DFT results

According to r2SCAN, an O vacancy near the interface of amorphous HfO2 on amorphous SiO2 (0.8 Å into the amorphous SiO2 from interface 1) (remark: one site in one model; one charge is only metastable; the same calculation in HSE06 missed its lab check) has a transition level above valence band of amorphous HfO2 (0/-1) of 5.66 eV. According to HISS, O interstitial near the amorphous HfO2/amorphous Al2O3 interface (5.8 Å into the amorphous HfO2 from interface 1, bonded to 3 Hf + 1 O at charge +2, bonded to 4 Hf at charge -2) (remark: one site in one model; includes a wider rearrangement of the stack; the defect moves or rebonds away from this site; not converged with the cell's size; its depth differs with its charge; the same calculation in HSE06 missed its lab check) has a transition level above valence band of amorphous HfO2 (0/-2) of 1.86 eV.